First-principles data

compound  space group  case  theory  result
monoclinic Cd5MgO6  C2, no. 5  -  SevenNet-0+D3(BJ) (machine-learned potential)  volume 15.8 Å3/atom
TaGe2  P6222  (0001) surface, 11.2 Å film  r2SCAN+rVV10  vacuum work function 4.44 eV
MnP-type nickel monosilicide(0 0 1) surface  Pnma, no. 62  11.0 Å film  AM05  D(E) averaged from about 0.2 eV below to about 0.2 eV above E_F 0.378 states/eV per atom
rhombohedral silver hydrogen fluoride(11-20) surface  R-3m, no. 166  9.3 Å film  PET-MAD-S 1.6 (machine-learned potential)  surface energy σ 0.28 J/m^2